Computed values

Q: What does HSE06 give for LaLuNiCu (space group Amm2) (remark: doubtful: it includes the strain energy of another functional's geometry)?
A: The ΔHf is -0.3 eV/atom.